Simulation summary

When Fe2Co3Ag3 (P4mm) is calculated with EAM (force field), the single-crystal elastic constant C44 is 80.75 GPa.

When a two-dimensional structure of MgZnCl4 is calculated with DFT-PBE, the ionisation energy is 7.95 eV.